First-principles data

Au$_5$SnSi [P4/mmm, No. 123] by DFT (r2SCAN) → interband ε2 (0.5 eV) 85, interband ε2 (0.75 eV) 41, interband ε2 (1 eV) 31, interband ε2 (1.25 eV) 30, interband ε2 (1.5 eV) 27, interband ε2 (2 eV) 21